Simulation summary

Formula  System  Functional  Remark  Result
the reaction cyclo[CCHCHCHCHCHCHCH]* → CHCHCHCHCCHCHCH* on Al-terminated θ-CuAl2(001)  -  optB88-vdW//rev-vdW-DF2  not checked against measurements  energy change of the surface reaction, each species adsorbed on its own -0.24 eV
reaction of adsorbed cyclo[CCCH<sub>2</sub>CH<sub>2</sub>CHCHCHCH<sub>2</sub>] with adsorbed O to adsorbed cyclo[CCCH<sub>2</sub>CH<sub>2</sub>CCHCHCH<sub>2</sub>] and OH on Rh(211)  -  rev-vdW-DF2  not checked against measurements  energy change of the surface reaction, each species adsorbed on its own 0.17 eV
amorphous Ta2O5 with 4.7 OH per nm²  reaction [C4H9O3P]H* + MoCl5 → [C4H9O3P]MoCl4* + HCl at a full inhibitor layer of butylphosphonic acid (bound by BuPO3H2 + OH* → PC4H10O3* + H2O; 4.7 per nm²), less one molecule per cell,, 1.27 nm² cell  rev-vdW-DF2//r²SCAN+rVV10  not checked against measurements; a chelated product may be lower; one patch of a glass that a learned potential made; the reference layer relaxed to a lower form; the separated products may be too high; the slab has a lower form  ΔE<sub>r</sub> for non-interacting reactants going to non-interacting products -0.08 eV
amorphous Si<sub>3</sub>N<sub>4</sub>, surface groups: 4.3 NH<sub>2</sub>/nm² + 4.3 NH/nm²  reaction [CHO2]* + MoCl5 → Cl* + [CHO2]MoCl4 at a full inhibitor layer of HCOOH (bound by HCOOH + NH2* → CHO2* + NH3; 4.3 per nm²), less one molecule per cell,, simulation cell cross-section 1.16 nm²  rev-vdW-DF2//r²SCAN+rVV10  not checked against measurements; its edge-sharing tetrahedra may be unusually reactive; one patch of a glass that a learned potential made; the separated products may be too high; the slab has a lower form  ΔE<sub>r</sub> for non-interacting reactants going to non-interacting products 0.13 eV